Computed values

TASK gives an extra oxygen atom in an interstitial position near the boundary between HfO2 (amorphous) and MoS2 (monolayer) (d = 3.7 Å from interface 2 into a-HfO2, first shell: 1 Hf / 1 O (charge +1), 3 Hf (charge -2)) (remark: one site in one model; shallow levels aren't counted; the defect moves or rebonds away from this site; its depth differs with its charge) a stable charge state with the Fermi level at the VBM of monolayer MoS2 of 0.00 e and a stable defect charge at EC − EF = 0 in 1L MoS2 of -2 e.